Simulation summary

compound  case  theory  remark  reaction energy (from the separated reactants to the adsorbed products) [eV]  reaction energy (from the separated reactants to the separated products) [eV]  desorption energy of the gaseous product [eV]
amorphous HfO2 surface with an OH density of 6.7 nm⁻²  reaction C2H5S* + H2O → EtSH + OH* at a full inhibitor layer of ethanethiol (bound by EtSH + OH* → C2H5S* + H2O; 3.3 per nm²), slab cell with a surface area of 1.19 nm²  HSE06-D3(BJ)//r²SCAN+rVV10  r2SCAN+rVV10 missed its lab check on layers' densities and losses; one patch of a glass that a learned potential made; the reference surface relaxed to a lower form  -0.47  0.33  0.81